According to r²SCAN+rVV10, the reaction MoOF4 → MoF4* + O* on clean Ru(0001) (in-plane cell area 1.01 nm²) (remark: not checked against measurements; a structure isn't fully relaxed; its electronic state is in doubt) has a ΔE, separated reactants → adsorbed products of -2.25 eV. At the r²SCAN+rVV10 level, tetragonal (P42/nmc) Hf0.5Zr0.5O2 with Sc on 6.25% of the cation sites and compensating vacancies on 1.56% of the O sites (clamped to the polar phase's (001) plane at 0% biaxial strain, in its own lowest orientation, one quasi-random Hf15Zr15Sc2O63 cell) shows an average volume per cation of 33.42 Å^3 and an average in-plane stress (positive = tensile, negative = compressive) of 1.4 GPa. According to r²SCAN-D4//rev-vdW-DF2, the sublimation 1/2 Al2(C7H17N2O)2(Me)4(s) → AlC9H23N2O(g) (C7H17N2O has SMILES CN(C)CC([O-])CN(C)C) (molecular crystal, space group P-1, 1 formula unit per primitive cell, hypothetical packing copied from the In analogue, an ordered model of a disordered crystal) (remark: the same calculation in rev-vdW-DF2 missed its lab check on differences between like compounds) has a vibrationless sublimation energy Δ_subE at 0 K of 130.5 kJ/mol and an estimated sublimation enthalpy ΔH_sub at 298 K (static ΔE_sub − 2RT) of 125.6 kJ/mol. According to r²SCAN, the deformation-type intrinsic stacking fault (I2) on (0001) in aluminum nitride (P63mc) (2% in-plane biaxial compression) (remark: not checked against measurements) has a planar fault energy of 158 mJ/m². At the rev-vdW-DF2 level, Al(MeCp)(CH3) adsorbed on Al/Sc-terminated Al3Sc(111) shows a ΔΦ_ads at an area of 1.16 nm² per adsorbate of -0.53 eV and a highest unscaled harmonic adsorbate frequency ω_max of 3117 cm^-1. According to r²SCAN, an O atom (bonded to 1 In, 1 Ga and 1 Zn at 1.84 to 2.13 Å) (the lower in coupling of 2 such) in InGaZnO4 in the amorphous phase (non-defective cell, melt-quench realization 5) (remark: such values missed their lab check; a learned potential made the glass) has a C_Q (e²qQ/h) of ¹⁷O of 3.64 MHz and a quadrupolar asymmetry parameter ηQ of 0.68. At the ωB97M-V//ωB97X-D3(BJ) level, the gas-phase ligand exchange SiH3N(CH3)2 + Al(CH3)3 → SiH3CH3 + Al(N(CH3)2)(CH3)2 (remark: not checked against measurements) shows a H(products) − H(reactants) at 298 K of -48.5 kJ/mol, a reaction free energy ΔG at 100 °C and 1 bar of -39.5 kJ/mol, a reaction free energy ΔG at 200 °C and 1 bar of -37.4 kJ/mol, a reaction free energy ΔG at 300 °C and 1 bar of -35.3 kJ/mol and a reaction free energy ΔG at 400 °C and 1 bar of -33.3 kJ/mol. According to r²SCAN, an O atom (bonded to 1 In and 3 Zn; 2.60 Å from the defect) at an O vacancy (charge +2; the missing O was bonded to 2 In and 2 Zn; nearest metals Zn at 1.9 Å, In at 2.2 Å, In at 2.3 Å, Zn at 2.5 Å and In at 3.6 Å) in a-In–Ga–Zn–O with cation ratio In:Ga:Zn = 3:1:2 (remark: such values missed their lab check; a learned potential made the glass) has a C_Q (e²qQ/h) of ¹⁷O of -1.91 MHz and a quadrupolar asymmetry parameter ηQ of 0.73. According to r²SCAN on HSE06 geometries, a Ge_Si center in quartz (silica) (P3221) (charge -1, spin 1/2, about C1 symmetry, nucleus: O with 2 Si at 1.61 Å, 3.43 Å from the atom with the most spin) (remark: a lower, rearranged state exists) has a ¹⁷O quadrupole coupling constant of -5.26 MHz and a Voronoi atomic spin population ρ of 0.020 electrons. According to DD-r²SCAN, an O_i center in magnesium oxide (Fm-3m) (lowest formation energy configuration for each q) (remark: not checked against measurements) has a (2-/0) level relative to the valence band maximum of 6.23 eV, a pressure derivative of the (0/-2) level position above the valence-band maximum of 46 meV/GPa and a linear pressure coefficient of E_CBM − ε(0/-2) of 19 meV/GPa. According to r²SCAN, P_Si–N_i in 4H-silicon carbide (polytype 4H, defect charge 0, Si position with 4-fold C coordination at 1.89-1.90 Å) (remark: such values missed their lab check) has a C 1s binding energy shift relative to defect-free bulk in the initial-state approximation (single atom 1.9 Å from the defect centre) of 0.09 eV, a C 1s binding energy shift relative to defect-free bulk in the initial-state approximation (single atom 2.0 Å from the defect centre) of 0.20 eV, a C 1s core-electron binding energy shift ΔCEBE referenced to defect-free bulk (initial-state model, mean of 2 atoms at a distance of 2.2 Å from the defect centre) of 0.71 eV, a Si 2p binding energy shift relative to defect-free bulk in the initial-state approximation (single atom 2.3 Å from the defect centre) of 0.22 eV, a Si 2p core-electron binding energy shift ΔCEBE referenced to defect-free bulk (initial-state model, mean of 2 atoms at a distance of 2.9 Å from the defect centre) of -0.25 eV and an initial-state Si 2p BE shift vs. pristine bulk (one atom at 3.1 Å from the defect center, lower-valued of 2 distinct environments there) of -0.15 eV. At the transition-state theory on CCSD(T)//PBE0-D3(BJ) with Lindemann falloff level, the gas-phase reaction Al(EtCp)(CH3)2 → AlH(CH3)2 + cyclo[C(CHCH3)CHCHCHCH] (remark: the same calculation in ωB97M-V missed its lab check on main-group rates; the saddle lies below the separated products; a bond opens before this saddle, over an unknown barrier) shows a lg(k_upper / s⁻¹) at 300 °C, 100 Pa of N2 of -2.3. According to harmonic transition-state theory on rev-vdW-DF2, the reaction CH2C(O)CHC(CH2)O* → CH2CCHC(CH2)O* + O* on Mo(111) (remark: this method missed its lab check on barriers) has a log10 of the forward rate coefficient in s⁻¹ at 200 °C of 5.5, a log10 of the forward rate coefficient in s⁻¹ at 300 °C of 6.8, a log10 of the forward rate coefficient in s⁻¹ at 400 °C of 7.8 and a log10(k_rev/s⁻¹) at 300 °C, per site at unit coverages of -1.3. At the LAK ΔSCF on r²SCAN geometries level, an O atom (neighbours Ga at 1.86 Å (which has 5 O), Ga at 1.90 Å (5 O), Zn at 2.00 Å (5 O)) in amorphous Ga-Zn-O with Ga:Zn = 2:1 (non-defective cell, melt-quench realization 1) (remark: not checked against measurements; a learned potential made the glass) shows a ΔBE(O 1s) relative to the O mean in the defect-free film of -0.77 eV. According to r²SCAN+rVV10, the etch step (*Ge)2(*SiH)GeH + F2(g) → (*Ge)(*SiH)GeHF + *GeF (F2 breaking the Ge-Ge back bond) on 2×1-reconstructed Si0.5Ge0.5(100) surface, one H per dimer atom (1.22 nm² slab cell) (remark: not checked against measurements; one random arrangement of the alloy) has a reaction energy ΔEr from the isolated reactants to the product of -5.56 eV. At the GGA-PBEsol level, Sc-doped rutile TiO2 with 2 Sc replacing Ti and 1 O vacancy per 8 formula units (most stable candidate in the search, (101) layer of P1 symmetry locked in plane to the RuO2 lattice, rutile prototype axes) (remark: not checked against measurements; undoped rutile TiO2 comes out much too soft; includes local shifts around the defects) shows a polar displacement parallel to a averaged over titanium sites of 0.052 Å, a mean Ti polar displacement along the b axis of 0.050 Å, an average polar shift of Ti in the c direction of 0.002 Å and an ionic contribution to the polarization based on formal charges of 7.7 μC/cm2.